First-principles data

| Compound | Space group | Case | Method | Remark | Result | experimental value |
|---|---|---|---|---|---|---|
| monoclinic Cs4Ni2O5 | C2/c | - | PBE+U | - | lattice parameter a 7.450 Å; unit-cell parameter b 18.02 Å; lattice parameter c 7.827 Å; ∠(a, c) of the conventional cell 107.8 deg | - |
| trigonal Ge2As2Te5 | P-3m1 | biaxial ε∥ = -1.2%, (0001) plane | rVV10 | - | lattice parameter a 4.176 Å; lattice parameter c 17.12 Å; crystal density 5.991 g/cm3; mean distance to the closest neighbouring atom 2.946 Å; shortest bond length from As to its first coordination sphere 2.878 Å; largest As–ligand distance in the first coordination shell 3.080 Å | unstrained Ge2As2Te5 (trigonal, P-3m1): a = 4.084, c = 17.01 Å, density = 6.3 g/cm³ (X-ray density) |
| trigonal In2AlP3 | P3m1 | biaxial ε∥ = -1%, (11-20) plane | GGA-PBE | - | lattice parameter a 4.079 Å; lattice parameter c 9.968 Å; crystal density 4.007 g/cm3; mean distance to the closest neighbouring atom 2.458 Å; shortest bond length from In to its first coordination sphere 2.528 Å; largest In–ligand distance in the first coordination shell 2.570 Å | - |
| GeO | Cmc21 | at 2 GPa | rev-vdW-DF2 | - | lattice parameter a 4.451 Å; unit-cell parameter b 4.692 Å; lattice parameter c 10.82 Å; crystal density 5.209 g/cm3; mean distance to the closest neighbouring atom 1.956 Å; shortest bond length from O to its first coordination sphere 1.956 Å | - |
| monoclinic ordered Mg0.875Zn0.125O | P2/m | biaxial ε∥ = +1.5%, (010) plane | GGA-PBE | - | lattice parameter a 5.293 Å; unit-cell parameter b 2.993 Å; lattice parameter c 10.14 Å; crystal density 3.817 g/cm3; mean distance to the closest neighbouring atom 2.135 Å; shortest bond length from O to its first coordination sphere 2.121 Å | - |
| 4H-zinc(II) sulfide | - | biaxial ε∥ = +1.2%, (0001) plane | GGA-PBE | - | lattice parameter a 3.894 Å; lattice parameter c 12.51 Å; crystal density 3.939 g/cm3; mean distance to the closest neighbouring atom 2.363 Å; shortest bond length from Zn to its first coordination sphere 2.361 Å; largest Zn–ligand distance in the first coordination shell 2.376 Å | unstrained ZnS (4H, P63mc): a = 3.82, c = 12.48 Å; unstrained ZnS (hexagonal, P63mc): density = 4.087 g/cm³ (298 K) |
| rhombohedral LiAgF2 | R-3m | -2% strain applied along the [1-100] axis | GGA-PBE | - | lattice parameter a 3.003 Å; lattice parameter c 18.92 Å; crystal density 5.080 g/cm3; mean distance to the closest neighbouring atom 2.039 Å; shortest bond length from F to its first coordination sphere 2.026 Å; largest F–ligand distance in the first coordination shell 2.079 Å | - |
| tetragonal zirconium oxide sulfide | P4/nmm | +2% strain applied along the [110] axis | GGA-PBEsol | - | lattice parameter a 3.598 Å; lattice parameter c 6.292 Å; crystal density 5.681 g/cm3; mean distance to the closest neighbouring atom 2.357 Å; shortest bond length from S to its first coordination sphere 2.706 Å; largest S–ligand distance in the first coordination shell 3.027 Å | unstrained ZrOS (cubic, P213): density = 4.87 g/cm³ |
| trigonal ordered Ga0.5Al0.5N | P3m1 | biaxial ε∥ = -1.5%, (11-20) plane | GGA-PBE | - | lattice parameter a 3.144 Å; lattice parameter c 5.065 Å; crystal density 4.719 g/cm3; mean distance to the closest neighbouring atom 1.905 Å; shortest bond length from N to its first coordination sphere 1.891 Å; largest N–ligand distance in the first coordination shell 1.965 Å | - |
| orthorhombic CsMnTiF7 | Cmcm | - | PBE+U | - | lattice parameter a 6.520 Å; unit-cell parameter b 11.31 Å; lattice parameter c 8.297 Å | - |
| cotunnite hafnium dioxide | - | biaxial ε∥ = -2%, (010) plane | GGA-PBE | - | lattice parameter a 5.442 Å; unit-cell parameter b 3.392 Å; lattice parameter c 6.374 Å; crystal density 11.88 g/cm3; mean distance to the closest neighbouring atom 2.112 Å; shortest bond length from Hf to its first coordination sphere 2.112 Å | unstrained HfO2 (phase not stated): density = 10.2 g/cm³ |
| rhombohedral Li2TaSbO6 | R3 | biaxial ε∥ = +0.5%, (0001) plane | DFT-LDA | - | lattice parameter a 5.109 Å; lattice parameter c 13.56 Å; crystal density 6.704 g/cm3; mean distance to the closest neighbouring atom 1.955 Å; shortest bond length from Sb to its first coordination sphere 1.959 Å; largest Sb–ligand distance in the first coordination shell 2.000 Å | - |
| trigonal GaAl2BN4 | P3m1 | - | GGA-PBEsol | - | lattice parameter a 3.014 Å; lattice parameter c 9.763 Å; crystal density 4.119 g/cm3; mean distance to the closest neighbouring atom 1.772 Å; shortest bond length from Ga to its first coordination sphere 1.893 Å; largest Ga–ligand distance in the first coordination shell 1.934 Å | - |
| tetragonal ordered Mg0.5Zn0.5F2 | I41/amd | at p = 5 GPa | GGA-PBE | - | lattice parameter a 4.968 Å; lattice parameter c 9.934 Å; crystal density 4.487 g/cm3; mean distance to the closest neighbouring atom 2.143 Å; shortest bond length from F to its first coordination sphere 2.140 Å; largest F–ligand distance in the first coordination shell 2.525 Å | - |
| Zn2SSe | P3m1 | at 2 GPa | GGA-PBEsol | - | lattice parameter a 3.845 Å; lattice parameter c 6.328 Å; crystal density 4.955 g/cm3; mean distance to the closest neighbouring atom 2.331 Å; shortest bond length from Zn to its first coordination sphere 2.300 Å; largest Zn–ligand distance in the first coordination shell 2.424 Å | - |
| Mn3AuZn2 | Cmmm | -0.8% uniaxial strain along [001] | GGA-PBEsol | - | lattice parameter a 3.861 Å; unit-cell parameter b 11.63 Å; lattice parameter c 3.700 Å; crystal density 9.849 g/cm3; mean distance to the closest neighbouring atom 2.647 Å; shortest bond length from Au to its first coordination sphere 2.674 Å | - |
| Ga3B2P3Sb2 | R3m | at 2 GPa | GGA-PBE | - | lattice parameter a 3.775 Å; lattice parameter c 47.40 Å; crystal density 4.831 g/cm3; mean distance to the closest neighbouring atom 2.252 Å; shortest bond length from Sb to its first coordination sphere 2.280 Å; largest Sb–ligand distance in the first coordination shell 2.638 Å | - |
| tetragonal copper indium oxide | P4mm | - | GGA-PBE | - | lattice parameter a 4.012 Å; lattice parameter c 3.319 Å; crystal density 6.539 g/cm3; mean distance to the closest neighbouring atom 2.077 Å | - |
| orthorhombic Li3EuAl8 | Cmmm | - | PBE+U | - | lattice parameter a 4.534 Å; unit-cell parameter b 7.766 Å; lattice parameter c 13.43 Å | - |
| monoclinic VMo2GeSi5 | Cm | - | r2SCAN meta-GGA | - | lattice parameter a 11.99 Å; unit-cell parameter b 4.520 Å; lattice parameter c 4.538 Å; crystal density 6.275 g/cm3; mean distance to the closest neighbouring atom 2.565 Å; ∠(a, c) of the conventional cell 101.1 deg | - |
| triniobium octabromide | - | ultrathin sheet | DFT-LDA | - | lattice parameter a 6.939 Å; mean distance to the closest neighbouring atom 2.582 Å; thickness d from the bottommost to the topmost atom 3.676 Å | - |
| rutile FeF2 | P42/mnm | - | GGA-PBE | not the ground state | lattice parameter a 4.732 Å; lattice parameter c 3.368 Å; crystal density 4.133 g/cm3; mean distance to the closest neighbouring atom 2.009 Å | a = 4.694, c = 3.31 Å (rutile), density = 4.28 g/cm³ (rutile) |
| Sn4S5Se3 | Cm | -4.5% biaxial strain in the (100) plane | GGA-PBEsol | - | lattice parameter a 12.90 Å; unit-cell parameter b 7.212 Å; lattice parameter c 7.043 Å; crystal density 5.234 g/cm3; mean distance to the closest neighbouring atom 2.567 Å; shortest bond length from S to its first coordination sphere 2.536 Å | - |
| BaSrGa8 | C2/m | +1% uniaxial strain along [100] | GGA-PBE | - | lattice parameter a 11.87 Å; unit-cell parameter b 4.614 Å; lattice parameter c 9.028 Å; crystal density 5.701 g/cm3; mean distance to the closest neighbouring atom 2.806 Å; shortest bond length from Ba to its first coordination sphere 3.497 Å | - |